DFT results

| crystal | symmetry | theory | lowest zone-centre optic mode frequency (negative when imaginary) [cm-1] |
|---|---|---|---|
| KHgTlTe | F-43m | PET-MAD-S 1.6 (machine-learned potential) | 34.05 |
| Fe6Co | R-3 | EAM (force field) | 113.6 |